DFT results

compound  space group  system  theory  remark  result
Mo3Si  Pm-3n  (110) surface, outer planes as cut: Mo2/Mo2/Mo2/Si2 at depths of 0.0/0.9/1.7/2.6 Å  RPBE//rev-vdW-DF2  not checked against measurements  surface energy (at mid-range chemical potentials) 3.1 J/m2
amorphous SiO2 with 4.1×10¹⁴ OH/cm²  -  tetrakis(tert-butoxo)hafnium adsorbed on a full inhibitor layer of (dimethylamino)trimethylsilane (bound by SiMe3(NMe2) + H* → SiC3H9* + C2H7N; 2.8 per nm²), 1.45 nm² periodic slab, gas held at 10 Pa  transition-state theory on r2SCAN+rVV10  not checked against measurements; one patch of a glass that a learned potential made; the slab has a lower form; with estimated vibrations  log10 of the equilibrium fractional coverage by the intact molecule, ignoring reactions (250 °C) -10.0
otherwise H-covered Si(110)  -  reaction AsH2* + H* → AsH* + H2(g) (elimination from an adsorbed fragment; the group's H leaves with the other site's H) at two bonded surface atoms (Si-AsH2 and Si-H), 1.25 nm² cell  r2SCAN+rVV10  -  change in the cell's outward dipole (at the transition state, from the surface before the step) -0.07 e Å; Hirshfeld charge of the reacting Si atom (at the transition state) 0.05 e; Hirshfeld charge of the reacting As atom (at the transition state) 0.06 e
amorphous Ga2O3  -  O atom (neighbours Ga at 1.82 Å (which has 5 O), Ga at 1.84 Å (4 O), Ga at 1.89 Å (4 O); 3.07 Å from the defect) at an O vacancy (charge +2; the missing O was bonded to 3 Ga; nearest metals Ga at 2.2 Å, Ga at 2.4 Å, Ga at 2.7 Å, Ga at 3.4 Å and Ga at 3.5 Å), 1 eV broadening, energy scale calibrated to ZnO's measured peak  LAK with a full core hole on r2SCAN geometries  not checked against measurements; a learned potential made the glass  peak cross-section of the O K-edge absorption (1st of 2 peaks) 1.08 Mb; peak cross-section of the O K-edge absorption (2nd of 2 peaks) 1.05 Mb
Co(0001), with a full layer of H in fcc hollows  -  aniline adsorbed, 0.84 nm² cell  RPBE//r2SCAN+rVV10  not checked against measurements  molecular adsorption energy (negative if bound) 0.37 eV
hafnium metal  No. 194  nitrogen diffusing interstitially, along the fastest diffusion direction, nearly isotropic  r2SCAN+rVV10 + harmonic transition-state theory on rescaled r2SCAN geometries and vibrations  the same calculation in r2SCAN missed its lab check on diffusivities  log10 of the diffusivity in m²/s (100 °C) -44.7; log10 of the diffusivity in m²/s (400 °C) -27.5; log10 of the diffusivity in m²/s (800 °C) -19.5; activation energy of diffusion (Arrhenius slope at 400 °C) 2.86 eV; log10 of the diffusion prefactor D0 in m²/s (400 °C) -6.0
bare amorphous InGaZnO4 substrate  -  surface O atom (bonded to Ga, and to C of the adsorbate; 0.1 Å above the adsorbate-free surface's top heavy atom) beside intact adsorbed hexafluorobutadiene, adsorbate coverage of 0.86 per nm²  r2SCAN ΔSCF on r2SCAN+rVV10 geometries  its lab check passed, but had no case like this; one small patch, and a learned potential made the glass; a bond of the surface opens  core-level O 1s binding energy (from the vacuum level of the adsorbate-free surface, calibrated to one measured line) 537.84 eV; core-level O 1s binding-energy shift (relative to the substrate's own line) 1.80 eV; initial-state part of the O 1s shift (relative to the substrate's own line) 0.45 eV; final-state (screening) part of the O 1s shift (relative to the substrate's own line) 1.35 eV
adsorbed COS on clean CoSi2(111) with a Si–Co–Si triple layer as the outermost layer  -  coverage 0.91 per nm², reacted: split into CO (on Co) and S (on Co and Si), 1 S-C bond opened  vdW-DF2  not checked against measurements; other products may be lower  reactive adsorption energy from the gas (negative if exothermic) -1.47 eV
dissociative electron attachment to gas-phase SbBr3 yielding Br⁻ and SbBr2  -  -  PBE0-D3(BJ)//ωB97X-D3(BJ)  not checked against measurements  thermochemical threshold energy at 0 K -0.49 eV
supported Rh_2 cluster on bare AlN(10-10)  -  most stable structure located, not reacted with the substrate  HSE06+D3(BJ)//r2SCAN+rVV10  the same calculation in r2SCAN+rVV10 missed its lab check  binding energy per atom against isolated adatoms (positive if bound) 0.37 eV; energy to detach one atom as an isolated adatom 0.75 eV; binding energy per atom against free atoms (positive if bound) 3.56 eV
otherwise clean GaN(10-10) surface  -  reaction C2H5* → H* + C2H4(g) (β-hydride elimination; the group's β H atom goes to a surface Ga atom that is two bonds from its site) at two bonded surface atoms (Ga-C2H5 and N-H), A = 1.32 nm² per surface cell  transition-state theory on HSE06-D3(BJ)//r2SCAN+rVV10  not checked against measurements; the products lie above the transition state  log10 of the rate constant of crossing the barrier in s⁻¹ (700 °C) 5.1; log10 of the rate constant of crossing the barrier in s⁻¹ (900 °C) 6.5; log10 of the rate constant of crossing the barrier in s⁻¹ (1100 °C) 7.5
α-aluminium oxide  No. 167  vacancy–silicon complex (v(Al)–Si(Al)), ground-state configuration along the migration path  PBEsol  not checked against measurements  lowest principal value of the elastic dipole (positive if it expands the crystal) (charge -2, Fermi level at the valence band top) -0.5 eV; middle principal value of the elastic dipole (positive if it expands the crystal) (charge -2, Fermi level at the valence band top) 5.1 eV; highest principal value of the elastic dipole (positive if it expands the crystal) (charge -2, Fermi level at the valence band top) 6.4 eV
single gas-phase pair of neutral He and Co atoms  -  most stable electronic state found, plus sign indicates excess positive charge on the Co side  scalar-relativistic r2SCAN  -  dipole moment (2 Å apart) -1.40 D; dipole moment (2.2 Å apart) -1.07 D; dipole moment (2.4 Å apart) -0.80 D; dipole moment (2.6 Å apart) -0.58 D; dipole moment (2.8 Å apart) -0.41 D
reaction SiFN(CH3)2* → N(CH3)2* + SiF* on Ru/Si-terminated CsCl-type RuSi(110)  -  -  harmonic transition-state theory on r2SCAN+rVV10//rev-vdW-DF2  the same calculation in rev-vdW-DF2 missed its lab check on barriers  log10 of the forward rate constant in s⁻¹ (200 °C) 1.9; log10 of the forward rate constant in s⁻¹ (300 °C) 3.9; log10 of the forward rate constant in s⁻¹ (400 °C) 5.3; log10 of the backward rate constant in s⁻¹ (300 °C, per site at unit coverages) 11.1
gaseous SeH(NEtMe)  -  name: (ethylmethylamido)hydridoselenium  CCSD(T)//ωB97X-D3(BJ)  not checked against measurements; the ion is at best metastable  adiabatic ionization energy 7.66 eV
12.3 B atoms per nm² between two hcp Ru(0001) crystals  -  bottom layer named first, in-plane close-packed directions parallel  r²SCAN  an idealized interface  mean Bader charge of the interlayer's B atoms -0.01 e; shortest B-Ru distance 2.12 Å
O vacancy near the interface of amorphous HfO2 on monolayer WS2  -  5.2 Å from interface 1 in a-HfO2, coordinated by 4 Hf  r2SCAN+rVV10  one site in one model; includes a wider rearrangement of the stack; not converged with the cell's size; a lower structure may be missing; the same calculation in HSE06 missed its lab check  effective correlation energy U (charge +1) -1.57 eV
Heusler MgNi2In  Fm-3m  averaged over orientations, single crystal with fully diffuse surfaces  RPBE + a Boltzmann size-effect model  not checked against measurements; its bulk resistivity comes from a calculation that missed its lab check  square-wire resistivity at 295 K (5 nm wide) 23.7 μΩ cm; square-wire resistivity at 295 K (10 nm wide) 15.6 μΩ cm; square-wire resistivity at 295 K (20 nm wide) 11.4 μΩ cm; square-wire resistivity at 295 K (50 nm wide) 8.75 μΩ cm
zinc-blende carborundum  -  boron dopant on a silicon site, -1 charge state, 1 × 10²⁰ defects per cm³, excluding phonon scattering by free carriers  r2SCAN + T-matrix and Boltzmann transport  this method missed its lab check on dopants that give free carriers; the defect's scattering is probably a little low  lattice thermal conductivity at 300 K (free paths limited by boundaries to 20 nm) 34.0 W/(m K); lattice thermal conductivity at 300 K (free paths limited by boundaries to 100 nm) 93.9 W/(m K); lattice thermal conductivity at 300 K (free paths limited by boundaries to 1000 nm) 219 W/(m K)
CH3F adsorbed on the Al-terminated RuAl(100) surface  -  -  RPBE//rev-vdW-DF2  the same calculation in rev-vdW-DF2 missed its lab check  adsorption energy (negative if bound) 0.04 eV; formation energy (against CH4(g), HF(g) and H2(g)) 1.25 eV
isolated Zn atom on substrate-free 1T-SnS2 single layer with a cross-layer S vacancy pair on nearest-neighbour top and bottom sites  -  as adsorbed, periodic sheet model with 46 atoms  r2SCAN+rVV10  -  highest filled level relative to the vacuum (on the atom's side) -5.98 eV; lowest empty level relative to the vacuum (on the atom's side) -4.96 eV
parallel bilayer of HfS2 on ZrS2 midway between AbC AbC and AbC BcA stacking  -  registry given bottom first, anions in caps, strained to a shared lattice constant a  HSE06-D3(BJ) on r2SCAN+rVV10 geometries  not checked against measurements; sensitive to the layer spacing, which this method didn't relax  energy relative to AbC AbC stacking 35.46 meV per unit cell
pristine C54-TiSi2(001)  -  reaction Ru(tmm)(CO)3 → Ru(tmm)(CO)2* + CO* (Ru(tmm)(CO)3 = tricarbonyl(trimethylenemethane)ruthenium) at a full inhibitor layer of pyridine (bound by pyridine → C5H4N* + H*; 3.8 per nm²), 1.57 nm² periodic slab, gas held at 10 Pa  transition-state theory on rev-vdW-DF2//r2SCAN+rVV10  not checked against measurements; from a constrained structure, not a true saddle; the slab has a lower form; the top may be a constrained point on the way into the layer; with estimated vibrations  log10 of the net rate per site in s⁻¹, ignoring competing reactions (150 °C) -25.9; log10 of the net rate per site in s⁻¹, ignoring competing reactions (250 °C) -21.4; log10 of the net rate per site in s⁻¹, ignoring competing reactions (350 °C) -18.3
single gas-phase pair of neutral S and Ir atoms  -  lowest electronic state found, head-on collision, vs. center-of-mass energy  scalar-relativistic r2SCAN  not checked against measurements  distance of closest approach (at 300 eV) 0.823 Å; distance of closest approach (at 1000 eV) 0.590 Å; distance of closest approach (at 3000 eV) 0.4158 Å
180° polarization domain wall on (11-20) in wurtzite-structure Al0.500Mg0.250Zr0.250N  -  armchair IDB, one random alloy configuration, 240 sites  r2SCAN+rVV10  -  lattice constant a (of a single domain) 3.330 Å; lattice constant c (of a single domain) 4.988 Å
gaseous SiH2(SMe2)  -  name: (dimethyl sulfide)dihydridosilicon  binary-encounter-Bethe (BEB) theory on Hartree-Fock orbitals with an ωB97M-V threshold  not checked against measurements  total electron-impact ionization cross section at 8 eV 0.157 Å²; total electron-impact ionization cross section at 10 eV 1.02 Å²; total electron-impact ionization cross section at 12 eV 1.96 Å²; total electron-impact ionization cross section at 15 eV 3.69 Å²; total electron-impact ionization cross section at 20 eV 6.71 Å²; total electron-impact ionization cross section at 30 eV 10.9 Å²
titanium diboride  No. 191  copper diffusing by the vacancy mechanism, Ti sublattice, paired with V_Ti, rich limits at the elemental references or the onset of spontaneous vacancy formation, other compounds not considered  PBEsol on r2SCAN geometries  the same calculation in r2SCAN missed its lab check; may not be converged with the cell's size; an upper bound; diffusion in real samples may be far faster  activation energy of diffusion with equilibrium vacancies (Ti-rich) 10.59 eV; activation energy of diffusion with equilibrium vacancies (B-rich) 7.20 eV
the gas-phase ion-pair formation e⁻ + CCl3Br → CCl2Br⁺ + Cl⁻ + e⁻  -  -  B2GP-PLYP-D3(BJ)//ωB97X-D3(BJ)  not checked against measurements  thermochemical threshold energy at 0 K 7.22 eV
S→Ni substitution (S in place of Ni) at the Σ3 (112)[1-10] symmetric tilt GB in CsCl-structure NiAl  -  lowest-energy site, one solute atom per 0.80 nm²  r²SCAN  -  shortest S-Ni distance from the solute 2.11 Å; shortest S-Al distance from the solute 2.29 Å; Bader charge of the S solute -1.59 e; Voronoi volume of the S solute 12.8 Å³
CF3CH2 + O⁺ dissociation channel of the isolated, rearranged OCH2CF3⁺ ion  -  parent molecule: 2,2,2-trifluoroethoxyl radical  ωB97M-V//ωB97X-D3(BJ)  not checked against measurements; unsure, as CCSD(T) disagrees  dissociation energy at 0 K 9.95 eV
O2 adsorbed on the clean Al(111) surface  -  coverage 0.91 per nm², reacted: split into 2 × O (on Al), 1 O-O bond opened  RPBE  the same calculation in r2SCAN+rVV10 missed its lab check  reactive adsorption energy from the gas (negative if exothermic) -8.21 eV
a-InGaZnO (In:Ga:Zn = 5:1:6)  -  O atom (bonded to 1 Ga and 2 Zn; 3.49 Å from the defect) at interstitial H (charge +1; as a hydroxyl; nearest metals Zn at 2.6 Å, In at 2.7 Å, In at 2.7 Å, In at 2.9 Å and Zn at 2.9 Å)  LAK on r2SCAN geometries  such values missed their lab check; a learned potential made the glass; the sign means little, as η is near 1  quadrupole coupling C_Q of ¹⁷O -4.83 MHz